Computed values

[r2SCAN] AsCo2Te2, Al_As in a sheet, sublattice concentration 1/7: lattice constant a = 3.619 angstrom, distance between the outermost atomic planes = 5.414 angstrom, average distance from the impurity site to the 6 nearest atoms = 2.509 angstrom, areal strain based on area per atom = 0.077 %